DFT results

Crystal  Space group  System  Theory  Remark  Result
GaAl6N3P4  R3m  neutral P antisite on the N site (next to 3 Al and 1 Ga), 42-atom host supercell, chemical potentials taken from the elemental phases  SCAN+rVV10  doubtful: it includes the strain energy of another functional's geometry  defect formation energy -0.12 eV
Pt4CuGa  C2/m  (100) surface, 5.5 Å film  PBEsol  -  E_vac − EF 5.68 eV
Ti2Pd3Ag  P4/mmm  neutral Pd vacancy (next to 4 Ag, 4 Pd and 4 Ti), 24-atom cell  PBEsol  -  mean radial displacement of the defect's first coordination shell (positive outward) -0.019 Å; largest host-atom relaxation distance 0.089 Å
Ca2LaAu2  -  (101) film, about 8 Å thick (on the ordered crystal's own axes), with Ba for the outermost Ca  HSE12s  -  computed energy band gap 0.00 eV
Y8Cu5AuZn2  I4/mmm  -  HSE06  -  computed energy band gap 0.00 eV
CeCoSb2  P4/nmm  -  r2SCAN  doubtful: it includes the strain energy of another functional's geometry  E_form -0.69 eV atom⁻¹
SrLa2InN  P4/mmm  neutral N monovacancy, 30-atom simulation cell  r2SCAN  -  mean radial displacement of the defect's first coordination shell (positive outward) 0.131 Å; largest host-atom relaxation distance 0.206 Å
Pd6Se7Cl  Pm  well-separated dopants  r2SCAN  -  near-Fermi-level density of states (DOS, window half-width ≈ 0.4 eV) 0.534 states/eV per atom; pair interaction energy (negative = attractive) -0.050 eV
Ti4MnRh3  P4/mmm  (110) surface, 4.2 Å thick layer  r2SCAN  -  E_vac − EF 4.24 eV
lithium thioantimonite  R-3  Si-on-Sb substitution, 1-in-4 replacement  LDA  -  net μ_spin per cell 1 Bohr magnetons; maximum local spin moment 0.232 Bohr magnetons
Ag8Sb  I4/mmm  (100) surface, 4.3 Å film  PET-OMat-S (machine-learned potential)  -  E_surf 0.84 J m-2
Hf2Ti2Se7Te  Pm  freestanding sheet, layer count 2  SCAN+rVV10  doubtful  E_vac − EF 5.33 eV
InGaS2  P21/m  (010) surface, 7.3 Å film  GW (G₀W₀@PBEsol)  -  computed min. direct gap 3.463 eV
SrSi2-type barium disilicide  -  Pd-on-Si substitution, 1-in-16 replacement  r2SCAN  -  cell length a 6.736 Å; average nearest-neighbor distance at the 3-coordinate dopant site 2.439 Å; lattice volume change on a per-atom basis -0.226 %
Fe2Pd4Se3S  Cm  -  PBEsol  -  E_form -0.35 eV atom⁻¹
AlB2-type CrB2  P6/mmm  (10-11) surface, 3.9 Å film  PBEsol+DMFT  -  maximum dynamically screened moment of a d shell in the paramagnetic state 0.603 Bohr magnetons; largest instantaneous d-shell magnetic moment 2.017 Bohr magnetons; quasiparticle mass enhancement 1.646
1T'-tantalum ditelluride  -  P-on-Te substitution (site 2 of 3), 1-in-18 replacement  r2SCAN  doubtful: it includes the strain energy of another functional's geometry  ΔE_sub 0.24 eV
CdZn2Te3  Cmc21  Bi-on-Te substitution (next to 1 Cd and 3 Zn), 1-in-18 replacement  HSE06  doubtful  net μ_spin per cell 1 Bohr magnetons
PtTe  R-3m  Sn-on-Pt substitution, 1-in-14 replacement  LDA  -  near-Fermi-level density of states (DOS, window half-width ≈ 0.4 eV) 0.469 states/eV per atom
Nb5WC3  P3m1  Mo-on-W substitution, 1-in-4 replacement  BEEF-vdW  -  near-Fermi-level density of states (DOS, window half-width ≈ 0.4 eV) 0.453 states/eV per atom
LaAl  Cmcm  Cd-on-Al substitution (10-fold site), 1-in-16 replacement  rev-vdW-DF2  -  near-Fermi-level density of states (DOS, window half-width ≈ 0.4 eV) 0.757 states/eV per atom
K2P3  Fddd  neutral K interstitial, 40-atom cell  r2SCAN  -  largest host-atom relaxation distance 0.514 Å
δ′-dititanium nitride  -  Al-on-Ti substitution, 1-in-20 replacement  r²SCAN+D3(BJ)  -  near-Fermi-level density of states (DOS, window half-width ≈ 0.4 eV) 0.451 states/eV per atom
MgS2  Pa-3  (001) surface, 15.2 Å thick layer  LDA  -  ionisation energy 5.72 eV
K2NiF4-type Ba2ZrO4  -  Ir-on-Zr substitution, 1-in-5 replacement  LDA  -  computed widest band gap in the vicinity of the Fermi level 2.220 eV; computed HOMO-LUMO energy gap ΔEHL 0.000 eV
magnesium bismuthide  -  (0001)-oriented film, ~14 Å thick, outermost Bi replaced by As  PBEsol  -  ionisation energy 5.39 eV
AgBGeO4  I-4  (100) surface, 4.9 Å film  LAK  -  electron affinity χ 3.10 eV
Sc2InS  R-3m  (11-20) surface, 7.1 Å film  HISS  -  E_vac − EF 3.11 eV
La6AlBi  P4/mmm  neutral La monovacancy (next to 4 Bi and 8 La), 32-atom host supercell, chemical potentials taken from the elemental phases  HSE06  doubtful: it includes the strain energy of another functional's geometry  defect formation energy 0.97 eV
KLiCu2Br4  I222  (001) surface, 12.5 Å thick layer  HSE06  -  computed energy band gap 3.67 eV
ZrIrPdAl  F-43m  neutral Zr-on-Pd antisite, 32-atom cell  r²SCAN-L  -  near-Fermi-level density of states (DOS, window half-width ≈ 0.4 eV) 0.617 states/eV per atom
Ga3P2As  P3m1  Ge-on-Ga substitution (site 4 of 6), 1-in-18 replacement  PBE0  doubtful  net μ_spin per cell 1 Bohr magnetons